crystal	case	method	remark	result
the reaction cyclo[CH(CH2CH3)CH2CH2CH2CH2]* → cyclo[C(CH2CH3)CH2CH2CH2CH2]* + H* on Rh(111)	-	harmonic transition-state theory on RPBE//rev-vdW-DF2	-	log10 of the backward rate constant in s⁻¹ (300 °C, per site at unit coverages) 6.5; log10 of the reaction probability per collision from the gas (300 °C) -18.5
splitting of an adsorbed P2 molecule into 2 P adatoms on Mo(110)	-	harmonic transition-state theory on rev-vdW-DF2	this method missed its lab check on barriers; no saddle was found on the path	log10 of the backward rate constant in s⁻¹ (300 °C, per site at unit coverages) 1.0
the reaction Si2H6* → 2 SiH3* on Ru(0001) precovered with 11.8 Si per nm²	1.02 nm² cell	harmonic transition-state theory on r2SCAN+rVV10//rev-vdW-DF2	the same calculation in rev-vdW-DF2 missed its lab check on clean surfaces' barriers; the surface itself rearranges; the layer rearranges into a lower form than its reference; the layer has a lower arrangement that the search missed; a lower path, on which other bonds change too, may exist	log10 of the backward rate constant in s⁻¹ (300 °C, per site at unit coverages) -10.8
SiBr2Cl2* → SiBr2Cl* + Cl* on the Si-terminated (10-11) surface of hexagonal MoSi2	-	harmonic transition-state theory on RPBE//rev-vdW-DF2	the surface itself rearranges	log10 of the backward rate constant in s⁻¹ (300 °C, per site at unit coverages) 2.4
CH3CH(O)CHN(CH2)CH2(a) → CH3CHCHN(CH2)CH2(a) + O(a) on the Si-terminated (111) face of NiSi2	-	harmonic transition-state theory on optB88-vdW//rev-vdW-DF2	the same calculation in rev-vdW-DF2 missed its lab check on barriers; a lower minimum than the products' lies just after the saddle	log10 of the backward rate constant in s⁻¹ (300 °C, per site at unit coverages) 4.1
IrCl3* + Al* → IrCl2* + AlCl* on Ir(111)	-	harmonic transition-state theory on RPBE//rev-vdW-DF2	a bond is so stretched that an adsorbate may be little more than its pieces	log10 of the backward rate constant in s⁻¹ (300 °C, per site at unit coverages) -3.6
reaction Ti(N(CH3)2)4* → Ti(N(CH3)2)3* + N(CH3)2* on Si-terminated C54-TiSi2(111) precovered with 8.8 Si per nm²	cell cross-section 1.82 nm^2	harmonic transition-state theory on optB88-vdW//rev-vdW-DF2	the same calculation in rev-vdW-DF2 missed its lab check on clean surfaces' barriers; the surface itself rearranges; the barrier may be far too high, as the path may not begin at the reactant's lowest pose; the search may have missed a lower arrangement of the layer; DFT didn't follow the whole path	log10 of the backward rate constant in s⁻¹ (300 °C, per site at unit coverages) 4.6
surface reaction BN(ads) → B(ads) + N(ads) on Si-terminated t-WSi2(112), t = tetragonal	-	harmonic transition-state theory on RPBE//rev-vdW-DF2	an adsorbed atom has sunk below the surface; the surface itself rearranges	log10 of the backward rate constant in s⁻¹ (300 °C, per site at unit coverages) 1.7
reaction CuCl* → Cu* + Cl* on Al-terminated θ-CuAl2(001) precovered with 15.7 Al per nm²	cell cross-section 1.46 nm^2	harmonic transition-state theory on optB88-vdW//rev-vdW-DF2	the same calculation in rev-vdW-DF2 missed its lab check on clean surfaces' barriers; the surface itself rearranges; an adsorbed state may be short-lived	log10 of the backward rate constant in s⁻¹ (300 °C, per site at unit coverages) 8.1
dissociation of adsorbed Mo(NH) into adsorbed MoN and H on Mo/N-terminated β-Mo2N(001)	-	harmonic transition-state theory on rev-vdW-DF2	this method missed its lab check on barriers	log10 of the backward rate constant in s⁻¹ (300 °C, per site at unit coverages) 3.3
PO* dissociation to O* and P* on δ-Ni2Si(100) with Ni termination (indexed with b < a < c)	-	harmonic transition-state theory on rev-vdW-DF2	this method missed its lab check on barriers; the surface itself rearranges	log10 of the backward rate constant in s⁻¹ (300 °C, per site at unit coverages) 6.8
SiBrI3(a) → SiI3(a) + Br(a) on the Si-terminated (10-12) face of TaSi2	-	harmonic transition-state theory on RPBE//rev-vdW-DF2	further bonds break past the saddle	log10 of the backward rate constant in s⁻¹ (300 °C, per site at unit coverages) 1.5; log10 of the reaction probability per collision from the gas (300 °C) -9.6